DFT results

Calculations on the point defect Hf<sub>Rh</sub> in tetragonal Ti<sub>2</sub>Rh (space group I4/mmm) (1-in-9 replacement) with DFT-r2SCAN yield a lattice constant a of 3.109 Å, a lattice constant c of 9.646 Å, a mean distance from the doped site to its 8 nearest neighbours of 2.761 Å and a change in volume per atom of 2.208 %.